Calculated properties

PdNb$_2$Se$_6$ (C2/m) was studied in rev-vdW-DF2 (remark: doubtful: it includes the strain energy of another functional's geometry), where its formation energy per atom equals -0.68 eV atom⁻¹.